Computed values

TASK predicts that a regular Hf atom (as a self-trapping site) near the interface of HfO2/nitrided SiO2 on Si(001) (0.5 Å into the amorphous SiO2 from interface 3, the second interface of SiO2 with HfO2, at a site bonded to 2 N + 3 O) (remark: one site in one model; shallow levels aren't counted) has a most stable charge state over the full Si bandgap of 0.00 e.

HSE06 predicts that the Si_2O≡Si• dangling bond with added NH₂, near the Al₂O₃/Si(001) interface (0.6 Å into the Si from interface 2, the lower (001) face of Si against Al2O3) (remark: one site in one model; shallow levels aren't counted; a lower structure may be missing; the passivant also bonds to other atoms) has a most stable charge state over the full Si bandgap of 0.00 e.

r²SCAN predicts that a near-interface Si vacancy in SiO₂/Si(111) (1.9 Å into the Si from interface 1, at a site bonded to 4 Si) (remark: one site in one model; shallow levels aren't counted; a nearby site is lower; a lower state of another sort isn't counted) has a most stable charge state over the full Si bandgap of 0.00 e.

HSE06 gives the N_2O≡Si• dangling bond with added Br, near the Si₄O₅N₂/Si(001) interface (1.9 Å into the amorphous Si4O5N2 from interface 1) (remark: one site in one model; shallow levels aren't counted; a lower structure may be missing) a most stable charge state over the full Si bandgap of 0.00 e.

HISS predicts that Hf on Si's site near the interface of Hf0.5Zr0.5O2/SiO2 on Si(001) (0.1 Å into the amorphous Hf0.5Zr0.5O2 from interface 2, the first interface of SiO2 with Hf0.5Zr0.5O2, at a site bonded to 4 O) (remark: one site in one model; shallow levels aren't counted) has a most stable charge state over the full Si bandgap of 0.00 e.